Simulation summary

The reaction O-Hf(C5H5)(NMe2)2* + NH2 → O-Hf(C5H5)(NMe2)(NMeCH2)* + NH3 (hydrogen abstraction by a radical; following O-H* + HfCp(NMe2)3 → O-Hf(C5H5)(NMe2)2* + HNMe2; the grafted Hf is bonded to one O of the surface) on α-cristobalite SiO2(101) with 4.9 single silanols per nm² (1.63 nm² cell) was studied in transition-state theory on RPBE//r2SCAN+rVV10 (remark: not checked against measurements; depends on whether the radical takes a hydrogen bond), where its common logarithm of the barrier-crossing frequency per free site, in s⁻¹, from the gas at 1 Torr and 100 °C equals 3.1, its common logarithm of the barrier-crossing frequency per free site, in s⁻¹, from the gas at 1 Torr and 200 °C equals 3.1, its common logarithm of the barrier-crossing frequency per free site, in s⁻¹, from the gas at 1 Torr and 300 °C equals 3.1 and its common logarithm of the barrier-crossing frequency per free site, in s⁻¹, from the gas at 1 Torr and 400 °C equals 3.2.
Within transition-state theory on rev-vdW-DF2//r2SCAN+rVV10, the etch step (*Si)2(*SiH)Si(OH) + H2O(g) → (*Si)(*SiH)Si(OH)2 + *SiH (H2O breaking the Si-Si back bond) on H/Si(100)-(2×1) with H-Si-Si-H dimers (simulation box with 1.18 nm² in-plane area) (remark: r2SCAN+rVV10 missed its lab check on barriers) is found to have a log10 of the elementary-step rate per free surface site in s⁻¹ from the gas at p = 1 Torr and T = 25 °C of -16.6, a log10 of the elementary-step rate per free surface site in s⁻¹ from the gas at p = 1 Torr and T = 250 °C of -8.8, a log10 of the elementary-step rate per free surface site in s⁻¹ from the gas at p = 1 Torr and T = 600 °C of -4.5, a log10 of the elementary-step rate constant in s⁻¹ from the adsorbed state at T = 25 °C of -13.8, a log10 of the elementary-step rate constant in s⁻¹ from the adsorbed state at T = 250 °C of -3.1 and a log10 of the elementary-step rate constant in s⁻¹ from the adsorbed state at T = 600 °C of 2.5.